DFT results

formula & space group & functional & result \\
\hline
AgMnHF₆ & No. 1 & r²SCAN+U & 300 K effective density of valence-band states N$_V$ 7.5e+19 cm^-3; energy separation to the next valence band of the same spin 0.71 eV; energy spacing ΔE between the α- and β-spin valence-band tops 0.61 eV \\
O$_5$SnSrV & C2/c, monoclinic & r²SCAN+U & magnitude of the V spin magnetic moment with spin-orbit coupling 0.72 μ_B \\